Computed values

layered hexagonal (held flat) AlN with C on 4.17% of the anion sites and O on 4.17% of the anion sites, fully relaxed Al<sub>48</sub>C<sub>2</sub>N<sub>44</sub>O<sub>2</sub> supercell; DFT (LDA) (remark: not checked against measurements); relative energy with respect to the wurtzite phase 168.4 meV per formula unit
Ta diffusion along the coincidence interface of Rh(111) with O-terminated α-quartz SiO2(0001), matched at 13:4 surface cells, rotated by 13.9°, SiO2 strained by -1.5% and -1.5%; RPBE (remark: the same calculation in r2SCAN missed its lab check; an idealized interface; metastable, as the host can rebuild around the defect); E<sub>m</sub>^[-101] (Ta interstitial/interstitialcy) 1.83 eV; E<sub>m</sub>^[1-21] (Ta interstitial/interstitialcy) 1.83 eV
Mo self-adatom at a close-packed step on Mo(110), Ni impurities filling alternate edge positions; transition-state theory on PBEsol (remark: the same calculation in r2SCAN+rVV10 missed its lab check on barriers; the adatom is metastable, as it's lower once it enters or rearranges the surface; the added element's arrangement is assumed; the prefactor is assumed, and may be tenfold off); step-edge exchange rate per path for adatom descent at 25 °C 2.3e+06 s⁻¹; step-edge exchange rate per path for adatom descent at 100 °C 3.6e+07 s⁻¹; step-edge exchange rate per path for adatom descent at 250 °C 8.5e+08 s⁻¹; step-edge exchange rate per path for adatom descent at 400 °C 4.8e+09 s⁻¹
In-Ga-Zn oxide (amorphous, 1:1:2 metal atomic ratio), O atom (bonded to 1 In and 2 Ga; 3.03 Å from the defect) at an O vacancy holding one H (charge +1; as H on metal; the missing O was bonded to 2 Ga and 1 Zn; nearest metals Ga at 1.7 Å, Zn at 2.1 Å, Ga at 2.4 Å, Zn at 3.5 Å and Zn at 3.6 Å); DFT (r2SCAN) (remark: such values missed their lab check; a learned potential made the glass); electric quadrupole coupling constant C_Q of the O-17 nucleus 5.13 MHz; electric field gradient asymmetry parameter 0.33
rock-salt magnesium oxide, boron incorporated on the oxygen sublattice (B<sub>O</sub>), net charge +3, off-centre B in the optimised geometry, akin to an interstitial with an adjacent vacancy; r²SCAN + T-matrix (remark: not checked against measurements; the defect's scattering is probably a little low; a charged defect's resonance can depend on the cell's size); lowest resonant phonon-scattering frequency, sharp or broad, from the scattering phase shifts 4.8 THz
AlIr (Pm-3m, no. 221), tin incorporated on the iridium sublattice (Sn<sub>Ir</sub>); optB86b-vdW on r²SCAN geometries (remark: not checked against measurements; may not be converged with the cell's size); defect formation energy of dissolved Sn, chemical potentials fixed by bulk Sn and bulk Ir 4.61 eV
In-Ga-Zn oxide (amorphous, 3:2:1 metal atomic ratio), H atom (neighbours In at 1.83 Å (which has 4 O), In at 2.11 Å (4 O), In at 2.37 Å (6 O); nearest O at 2.43 and 2.54 Å) at an O vacancy holding one H (charge -1; as H on metal; the missing O was bonded to 2 In and 1 Ga; nearest metals Ga at 1.7 Å, In at 1.8 Å, In at 2.2 Å, Ga at 3.1 Å and Ga at 3.4 Å); LAK on r²SCAN geometries (remark: such values missed their lab check, which had only other elements; a learned potential made the glass; it may ionize in a larger cell; metals trap two of the electrons, and in HSE06 such forms are almost never as stable as charge +1); quadrupolar coupling C_Q(²H) 0.048 MHz; electric field gradient asymmetry parameter 0.26
NbN (niobium nitride) (Fm-3m, no. 225), sheared along [1-10] on (110) with all other stress components relaxed to a constant 2 GPa hydrostatic tension, stress and strain in excess of their hydrostatic values; DFT (r2SCAN) (remark: in r2SCAN the structure is unstable, or nearly so, even before it's strained); minimum Nb–N distance at maximum stress among atoms that are neighbors in the unstrained crystal 2.1 Å; maximum Nb–N bond length at peak stress (bonds as defined in the unstrained crystal) 2.47 Å
monoclinic arsenic triselenide (P2<sub>1</sub>/c, no. 14), iodine incorporated on the selenium sublattice (I<sub>Se</sub>), occupying the 4e lattice site, which has 2 arsenic nearest neighbours at 2.43 Å on average, grown to best favour this defect, with iodine and selenium chemical potentials of -1.06 eV and -0.23 eV measured from their elemental values; r²SCAN+rVV10 with HSE06 band edges (remark: not checked against measurements); defect formation energy ΔH<sub>D</sub>,q (q = +1, E<sub>F</sub> = E<sub>V</sub>) 0.68 eV; defect formation energy ΔH<sub>D</sub>,q (q = 0, E<sub>F</sub> = E<sub>V</sub>) 1.77 eV; formation energy (E<sub>F</sub> = E<sub>g</sub>/2) 1.68 eV
vacant O site near the boundary between non-crystalline La<sub>2</sub>O<sub>3</sub> and non-crystalline SiO<sub>2</sub>, within non-crystalline La<sub>2</sub>O<sub>3</sub>, 1.8 Å from interface no. 1; hybrid DFT (HSE06) (remark: one site in one model; shallow levels aren't counted; the defect moves or rebonds away from this site; a lower structure may be missing); thermodynamically stable charge state with E<sub>F</sub> at the valence band maximum of amorphous La<sub>2</sub>O<sub>3</sub> 2 e; equilibrium defect charge in the n-type limit, E<sub>F</sub> = E<sub>C</sub> of amorphous La<sub>2</sub>O<sub>3</sub> 0.00 e
freestanding anatase-phase (I41/amd) TiO<sub>2</sub> nanosheet with (101) faces and 6 cation layers, 2×1 cell, bare, 2 Dy and 1 V_O per 39 Å² cell with Dy substituted for Ti, dopants in the middle layers; one-shot HSE06 on r²SCAN+rVV10 orbitals and geometries (remark: not checked against measurements); solution energy (taking up bixbyite Dy2O3 and giving off rutile TiO2) 1.102 eV per Dy
As-terminated In<sub>0.5</sub>Ga<sub>0.5</sub>As(001)/Al<sub>2</sub>O<sub>3</sub> heterostructure, As atom (bonded to 1 H at 1.53 Å, 2 Ga at 2.49 to 2.50 Å and 1 In at 2.66 Å; bonded to the added H; 9.7 Å into the In0.5Ga0.5As from the other interface) at interstitial H (charge +1; 9.0 Å into the In0.5Ga0.5As from the interface) in a stack; PBEsol ΔSCF on HSE06 geometries (remark: atoms' shifts narrowly missed their lab check; one small model of the interface; the alloy is an ordered stand-in); As 3d BE shift vs. the same atom without the defect 0.72 eV; As 3d binding-energy shift excluding final-state screening, vs. the same atom with no defect 0.61 eV; final-state component of the As 3d CLS vs. the same atom in the defect-free cell 0.11 eV
the aqueous cleavage of the Ge-O bond of Ge(OH)3-OGe(OH)3 (a cluster model of GeO2) by HF2⁻, 1 further explicit water, etchant at 1 mol/L, associative path; r²SCAN-D4/SMD//B3LYP-D4 (remark: this method missed its lab check; the change with temperature is unreliable; with so few waters the barrier may be far off); log10 of the pseudo-first-order Eyring rate constant per bond in s⁻¹ at 80 °C and 1 mol/L etchant 9.7
Ca on Ga's site with added H near the interface of Si3N4 on the polar faces of GaN, 3.0 Å into the GaN from interface 1, the Ga face, (0001), of GaN against Si3N4; DFT (r2SCAN) (remark: one site in one model; its depth differs with its charge; not checked against measurements); energy cost of removing the bound H as a free atom with the Fermi energy at the valence band edge E<sub>v</sub> of GaN 4.76 eV; binding energy with respect to free atomic hydrogen for a mid-gap Fermi level in GaN (positive means favourable) 3.58 eV; H binding energy relative to the gas-phase atom (positive when bound, electron chemical potential at the GaN CBM) 2.40 eV
fluorinated ZnO(10-10) in the wurtzite structure, 11.9×10¹⁴ F/cm², ligand transfer F* + Htfac → tfac* + HF (tfac = trifluoroacetylacetonate), which hands tfac to a top Zn atom (originally bonded to 4 F and 1 O), 1.34 nm² slab cell; ωB97M-V//r²SCAN+rVV10 (remark: r2SCAN+rVV10 missed its lab check on barriers; a higher saddle may lie on the way; the barrier may be largely the molecule's release from another site; the surface is metastable, as it has a lower form); activation energy E<sub>a</sub>, referenced to the adsorbed state 0.54 eV; saddle-point energy relative to the separated reactants -0.50 eV; reverse barrier from the adsorbed products 0.23 eV; max_(i<j) (E<sub>j</sub> − E<sub>i</sub>) along the reaction path, including desorption 0.56 eV
a free-standing (001) film of 6 cation layers cut from monoclinic (P21/c) HfO2, 2×1 cell, bare, doped with 2 In for Hf and 1 O vacancy per 53 Å² cell, dopants in the outermost cation layer; r²SCAN+rVV10 (remark: not checked against measurements); mean doping-induced bond-vector change in cation layer 1 from the dopant-side face 0.59 Å; mean doping-induced bond-vector change in cation layer 2 from the dopant-side face 0.11 Å; mean doping-induced bond-vector change in cation layer 3 from the dopant-side face 0.04 Å; mean doping-induced bond-vector change in cation layer 4 from the dopant-side face 0.02 Å; mean doping-induced bond-vector change in cation layer 5 from the dopant-side face 0.01 Å; mean doping-induced bond-vector change in cation layer 6 from the dopant-side face 0.00 Å
amorphous In-Ga-Zn oxide (In:Ga:Zn = 10:1:1), In atom (bonded to 6 O at 2.10 to 2.34 Å), defect-free, quenched sample 7; HSE06 on r²SCAN geometries (remark: such values missed their lab check, which had only other elements; a learned potential made the glass); ¹¹⁵In quadrupole coupling C_Q (eQV_zz/h) 135 MHz
SiCl<sub>3</sub>–H bond-breaking step SiHCl<sub>3</sub>* → SiCl<sub>3</sub>* + H* on Si-terminated Mo<sub>3</sub>Si(110) with 3.0 CO nm⁻² preadsorbed, slab cell with a surface area of 1.35 nm²; harmonic transition-state theory on RPBE//rev-vdW-DF2 (remark: may be too fast, as any rise to the separated fragments isn't counted; the reactant is unbound in this method, so this means little); log₁₀ of the forward rate constant k<sub>f</sub> (s⁻¹) at 200 °C 9.3; log₁₀ of the forward rate constant k<sub>f</sub> (s⁻¹) at 300 °C 9.8; log₁₀ of the forward rate constant k<sub>f</sub> (s⁻¹) at 400 °C 10.1
amorphous Ti<sub>42</sub>Si<sub>8</sub>N<sub>50</sub> with one added P atom, atom relaxed after insertion at the largest voids, unweighted mean over sites; RPBE on r²SCAN geometries (remark: not checked against measurements; a learned potential made the glass; the glass settled further at some sites); heat of solution relative to bulk P -0.06 eV
adsorbed CH<sub>3</sub>OH on Si/Ti-terminated Ti<sub>5</sub>Si<sub>3</sub>(0001); optB88-vdW//rev-vdW-DF2 (remark: the same calculation in rev-vdW-DF2 missed its lab check; the program warned about an electronic state); binding energy to the surface (negative if bound) -1.10 eV; formation energy relative to CH<sub>4</sub>(g), H<sub>2</sub>O(g) and H<sub>2</sub>(g) 0.05 eV
Si<sub>3</sub>Ge (P-4m2) doped with antimony to 3.8×10²⁰ cm⁻³ (1.04% of the silicon sites), long-range-ordered alloy, q = 0 dopant with periodic images, nearest neighbors 2 Si and 2 Ge, r2SCAN lattice of the undoped host, site point group mm2, no SOC; LAK on r²SCAN geometries (remark: not checked against measurements; another form is close in energy, and other methods may prefer it); number of conduction electrons per impurity atom 1
4-cation-layer (0001) free-standing slab of La<sub>2</sub>O<sub>3</sub> in the hexagonal P-3m1 phase, NH for O, 3 per face per 53 Å² cell, 2×2 periodicity, orientation indexed to a = 3.9 Å, b = 3.9 Å, c = 6.1 Å; r²SCAN+rVV10 (remark: not checked against measurements); surface formation energy (mean of both faces, relative to the crystal and free NH3 and H2O at 0 K) 2.52 J m-2; energy relative to the bulk hexagonal (P-3m1) phase and free NH3 and H2O at 0 K 1048.8 meV per cation; total-energy change per substitution of NH for O on the bare film, with uptake of NH<sub>3</sub> and release of H<sub>2</sub>O (negative when energetically favoured) 1.715 eV
In-Ga-Zn oxide (amorphous, 5:1:3 metal atomic ratio), O atom (of a hydroxyl; neighbours Zn at 1.98 Å (which has 4 O), In at 2.23 Å (6 O); H at 0.980 Å; 0.98 Å from the defect) at interstitial H (charge -1; as a hydroxyl; nearest metals Zn at 2.4 Å, Zn at 2.5 Å, In at 2.7 Å, In at 3.0 Å and Zn at 3.1 Å); LAK on r²SCAN geometries (remark: such values missed their lab check; a learned potential made the glass; it may ionize in a larger cell; metals trap two of the electrons, and in HSE06 such forms are almost never as stable as charge +1); electric quadrupole coupling constant C_Q of the O-17 nucleus -6.22 MHz; electric field gradient asymmetry parameter 0.22
W(CH<sub>3</sub>)Br<sub>4</sub> adsorbed on the W (110) facet; rev-vdW-DF2 (remark: some starts fell apart, so it may be short-lived); longest C-H bond length in the adsorbate 1.15 Å